- CuSe3ThTl (space group Cmcm): GGA-PBEsol median optical transition energy 4.144 eV
- 8H-silicon carbide, +5.4% [11-20]/[1-100] shear strain: r²SCAN median optical transition energy 7.971 eV, strain energy 19.41 meV atom⁻¹, shear stress τ 11.14 GPa
- Al6GaN8Sc (space group P3m1): GGA-PBEsol median optical transition energy 7.765 eV
- Cl3Si (space group R-3), under 0.5 GPa: rev-vdW-DF2 median optical transition energy 9.102 eV
- Pb2GeO4 (space group I4/mmm): HSE06+BSE median optical transition energy 5.942 eV
- CuGa2PSe2 (space group I-4m2): r²SCAN median optical transition energy 4.560 eV
- As2BaGeO8 (space group C2/m): r²SCAN median optical transition energy 10.79 eV
- Al2As3Ga2N (space group P-4m2), (001) in-plane biaxial strain of +2.25%: GAM median optical transition energy 4.344 eV
- N2O2Pt (space group R-3m), +2.4% axial strain in the [1-100] direction: revTPSS median optical transition energy 4.901 eV
- LaInO3 (lanthanum indate) (space group Pm-3m): RS-DDH (remark: doubtful: the result may have an error that comes from the set-up or the analysis) median optical transition energy 9.667 eV
- CaH2 (calcium hydride) (space group Fm-3m): OFR2 median optical transition energy 6.394 eV, ΔE (vs. P63/mmc phase) -25.93 meV atom⁻¹
- AlInLa2O6 (space group R-3), fixed La2ScAlO6 cell: TASK median optical transition energy 10.40 eV